## SnSe, sheet, +1.5% biaxial strain in its plane
HSE06 hybrid DFT results
ionization potential (IP): 4.6 eV

## 1T-TaSe2, -4.5% biaxial strain in the (0001) plane
optB88-vdW results
D(E) averaged from about 0.2 eV below to about 0.2 eV above EF: 0.481 states/eV per atom
Fermi-surface average of vF: 5.989 10⁵ m/s
energy difference ΔE with respect to the unstrained lattice: 46.66 meV/atom
half-trace of the in-plane stress tensor (compression negative): -8.013 GPa